- MoZn (space group P21/m): r2SCAN average interband dielectric loss factor ε″ over the 800–2500 nm band 37
- Mg14FeVO16 (space group Pmmm): r2SCAN+U me* along b 3.8 m_0, electron m* (∥ a) 18 m_0, electron effective mass along c 18 m_0
- NaLiTcF6 (space group P-31c): r2SCAN in-plane (ab) hole effective mass 32 m_0, hole effective mass along c 43 m_0
- CaAgIn (space group P-62m): r2SCAN perceptual lightness L* 85, colour parameter a* 0.00, colour coordinate b* 10, chroma C* 10
- Ba2MgIn4Al3 (space group P-4m2): r2SCAN worst-axis ρ0λ 91.0 ×10⁻¹⁶ Ω m²
- half-Heusler GdAuPb: r2SCAN imaginary part of the dielectric constant due to interband transitions at 3 eV 15, imaginary part of the dielectric constant due to interband transitions at 5 eV 6.9
- TlCaBiO4 (space group Imma): r2SCAN conduction-band density-of-states effective mass 0.90 m_0, CB effective density of states at 300 K 2.2e+19 per cm³, splitting between the lowest and second-lowest conduction bands 1.15 eV, mh 3.2 m_0, hole density-of-states effective mass 4.5 m_0, valence band effective density of states Nv at 300 K 2.4e+20 per cm³
- C10H13Cl2N3O4 (space group P-1): r2SCAN+rVV10 shifted to the HSE06 gap photon energy hν at the 1 per micron onset of direct absorption 4.38 eV, calculated optical absorption onset relative to Eg 0.08 eV, photon energy hν at the 10 per micron onset of direct absorption 4.51 eV, α_dir(589 nm) 0.00 per μm, ideal solar conversion efficiency of a 0.5 micron thick PV cell without phonon-assisted absorption 0.0 %
- CuRu2O6 (space group C2): r2SCAN+U spontaneous magnetization 0.044 T, degree of spin polarisation at the Fermi energy -12 %
- PbCH5SBr3 (space group Pm): r2SCAN V/N 19.8 A^3/atom
- Ce2NiIr (space group P2_1/m): r2SCAN 5d-projected local density of states at the Fermi level per eV per cerium atom 0.66, 4f-projected local density of states at the Fermi level per eV per cerium atom 2.09, 3d-projected local density of states at the Fermi level per eV per nickel atom 0.21, 5d-projected local density of states at the Fermi level per eV per iridium atom 0.14
- Ca2MnTiO6 (space group P2_1/c): r2SCAN+U effective mass of electrons 0.63 m_0